Crystal; Space group; System; Functional; Result
orthorhombic Y2Sc3Al2InN8; Pmm2, No. 25; +1.8% shear strain between [100] and [010]; HSE06+D3(BJ)-ATM; calculated Eg 1.72 eV
orthorhombic GeSe2; Ibam, No. 72; on the lattice of SiSe2; LDA; electron effective mass m* 0.45 m_0
tetragonal DyRhIn5; P4/mmm, No. 123; -; PET-OMat-S (machine-learned potential); cell volume per atom 23.4 Å³ per atom
monoclinic Ge8SSe4Te3; Pm, No. 6; +3% uniaxial strain along [010]; rVV10; calculated smallest direct gap 0.600 eV
In2Ga3AlN6; Cm; -; SevenNet-l3i5 (machine-learned potential); K0 154 GPa
MgCdSn2O6; R3; +2% biaxial strain in the (0001) plane; MACE-MPA-0 (machine-learned potential); "E_strain 9.618 meV atom⁻¹; direction-averaged in-plane stress σip (positive for tension) 6.056 GPa"
InGa2P3; I-4m2; +6.75% shear strain between [100] and [001]; GGA-PBEsol; "directionally averaged hole effective mass (harmonic mean) 0.202 m_0; E_strain 17.35 meV atom⁻¹; tangential stress 3.773 GPa"
rock-salt TiN; Fm-3m, No. 225; -2% biaxial strain in the (001) plane; MEAM (force field); "E_strain 17.88 meV atom⁻¹; direction-averaged in-plane stress σip (positive for tension) -15.78 GPa"